With r2SCAN meta-GGA, we obtain for Br at a vacancy trap on the Co sublattice of cubic cobalt monoaluminide in Pm$\bar{3}$m, cubic (Br next to 8 Al and 6 Co) (remark: run without spin, though r2SCAN would give the crystal moments) a minimum Br-Al distance of 2.58 angstrom, a minimum Br-Co distance of 2.86 angstrom and a distance from Br to the nearest ideal Co lattice site (vacant) of 0.00 angstrom.